Computed values

compound, system, method, remark, EV − EF [eV], distance of the Fermi level below the bottom of the conduction band [eV]
carbon-doped InAs (F-43m) with a dopant concentration of 5.6×10²⁰ atoms/cm³ (3.12% of the arsenic replaced), "periodic array of neutral dopants, at the undoped r2SCAN+rVV10 lattice, no spin-orbit coupling", LAK on r2SCAN geometries, not checked against measurements, 0.166, 0.653